- Al3As2Sb (C2221): PBE crystal density 3.808 g/cm³, mean nearest-neighbour (NN) spacing 2.523 Å, unit cell dimension a 5.904 Å, unit cell dimension b 17.65 Å, lattice parameter c 5.900 Å
- GaAlNP (P3m1): PBE crystal density 3.736 g/cm³, mean nearest-neighbour (NN) spacing 2.070 Å, unit cell dimension a 3.533 Å, lattice parameter c 17.48 Å, ⟨d<sub>NN</sub>⟩ (P site, 4-fold coordination) 2.296 Å